DFT results

Cr3Sn2Se6 in C2/m was studied in r2SCAN meta-GGA, where its number of electrons in occupied 3d states per Cr atom equals 4.7, its occupied Cr 3d band center relative to the Fermi level equals -2.55 eV, its number of electrons in occupied 5s states per Sn atom equals 1.9, its occupied Sn 5s band center relative to the Fermi level equals -6.39 eV, its number of electrons in occupied 5p states per Sn atom equals 1.7 and its number of electrons in occupied 4p states per Se atom equals 4.6.
Within r2SCAN meta-GGA, Ag3NiY4 in P4/mmm, no. 123 is found to have a number of electrons in occupied 4d states per Y atom of 2.2, an occupied Y 4d band center relative to the Fermi level of -1.89 eV, a number of electrons in occupied 3d states per Ni atom of 8.9, an occupied Ni 3d band center relative to the Fermi level of -1.69 eV, a number of electrons in occupied 4d states per Ag atom of 9.7 and an occupied Ag 4d band center relative to the Fermi level of -5.26 eV.
Within r2SCAN meta-GGA, MgAg6Ga5 in C2/m is found to have a number of electrons in occupied 4d states per Ag atom of 9.8, an occupied Ag 4d band center relative to the Fermi level of -5.36 eV, a number of electrons in occupied 4s states per Ga atom of 1.3, an occupied Ga 4s band center relative to the Fermi level of -6.12 eV, a number of electrons in occupied 4p states per Ga atom of 2.4 and an occupied Ga 4p band center relative to the Fermi level of -3.81 eV.
Within r2SCAN meta-GGA, PdIr2RuLa8 in P2/m, no. 10 is found to have a number of electrons in occupied 5d states per La atom of 2.0, an occupied La 5d band center relative to the Fermi level of -1.95 eV, a number of electrons in occupied 4f states per La atom of 0.2, an occupied La 4f band center relative to the Fermi level of -2.20 eV, a number of electrons in occupied 4d states per Ru atom of 7.4 and an occupied Ru 4d band center relative to the Fermi level of -2.17 eV.
Zn5Se4S in R3m was studied in r2SCAN meta-GGA, where its number of electrons in occupied 3d states per Zn atom equals 10, its occupied Zn 3d band centre relative to the VBM equals -6.44 eV, its number of electrons in occupied 4p states per Se atom equals 5.2, its occupied Se 4p band centre relative to the VBM equals -2.51 eV, its number of electrons in occupied 3p states per S atom equals 5.2 and its occupied S 3p band centre relative to the VBM equals -2.95 eV.
Rh6CaGe3Si in P-6m2, no. 187 was studied in r2SCAN meta-GGA, where its number of electrons in occupied 4d states per Rh atom equals 8.4, its occupied Rh 4d band center relative to the Fermi level equals -2.66 eV, its number of electrons in occupied 4s states per Ge atom equals 1.4, its occupied Ge 4s band center relative to the Fermi level equals -9.23 eV, its number of electrons in occupied 4p states per Ge atom equals 2.8 and its occupied Ge 4p band center relative to the Fermi level equals -3.81 eV.
Within r2SCAN meta-GGA, Al2Au3Sr3 in Cmcm, no. 63 is found to have a number of electrons in occupied 5d states per Au atom of 9.7, an occupied Au 5d band center relative to the Fermi level of -4.92 eV, a number of electrons in occupied 3p states per Al atom of 2.7 and an occupied Al 3p band center relative to the Fermi level of -2.53 eV.
Within r2SCAN+rVV10, PaSnBr6 in C2/m is found to have a number of electrons in occupied 4p states per Br atom of 5.2 and an occupied Br 4p band centre relative to the VBM of -3.41 eV.
Within r2SCAN meta-GGA, PtIrLaP2 in P4/nmm, no. 129 is found to have a number of electrons in occupied 5d states per Pt atom of 8.9, an occupied Pt 5d band center relative to the Fermi level of -3.67 eV, a number of electrons in occupied 3p states per P atom of 3.5 and an occupied P 3p band center relative to the Fermi level of -4.77 eV.
Within r2SCAN meta-GGA, Ba2SrTeO6 in C2/m is found to have a number of electrons in occupied 2p states per O atom of 5.2 and an occupied O 2p band centre relative to the VBM of -1.63 eV.
GdAl3B4O12 in R32, no. 155 was studied in r2SCAN meta-GGA, where its number of electrons in occupied 2p states per B atom equals 1.0, its occupied B 2p band centre relative to the VBM equals -4.74 eV, its number of electrons in occupied 2p states per O atom equals 5.0 and its occupied O 2p band centre relative to the VBM equals -2.99 eV.
Within r2SCAN meta-GGA, Ca4MgGa3 in P4/mmm is found to have a number of electrons in occupied 4s states per Ga atom of 1.6, an occupied Ga 4s band center relative to the Fermi level of -5.76 eV, a number of electrons in occupied 4p states per Ga atom of 3.0 and an occupied Ga 4p band center relative to the Fermi level of -1.36 eV.
InZnIrLa2 in P21/m, no. 11 was studied in r2SCAN meta-GGA, where its number of electrons in occupied 5d states per La atom equals 2.2, its occupied La 5d band center relative to the Fermi level equals -2.21 eV, its number of electrons in occupied 4f states per La atom equals 0.2, its occupied La 4f band center relative to the Fermi level equals -1.71 eV, its number of electrons in occupied 5d states per Ir atom equals 8.0 and its occupied Ir 5d band center relative to the Fermi level equals -2.49 eV.
Within r2SCAN+rVV10, C11H11F3N2O4S in P-1, no. 2 is found to have a number of electrons in occupied 2p states per C atom of 2.7, an occupied C 2p band centre relative to the VBM of -5.47 eV, a number of electrons in occupied 1s states per H atom of 0.6, an occupied H 1s band centre relative to the VBM of -6.67 eV, a number of electrons in occupied 2p states per O atom of 4.7 and an occupied O 2p band centre relative to the VBM of -4.25 eV.
InCu2Ca8 in C2/m, no. 12 was studied in r2SCAN meta-GGA, where its number of electrons in occupied 3d states per Cu atom equals 9.9, its occupied Cu 3d band center relative to the Fermi level equals -2.96 eV, its number of electrons in occupied 5s states per In atom equals 1.7, its occupied In 5s band center relative to the Fermi level equals -5.10 eV, its number of electrons in occupied 5p states per In atom equals 3.8 and its occupied In 5p band center relative to the Fermi level equals -1.16 eV.
CsBaNbO4 in P21/m was studied in r2SCAN+rVV10, where its number of electrons in occupied 2p states per O atom equals 5.0 and its occupied O 2p band centre relative to the VBM equals -1.07 eV.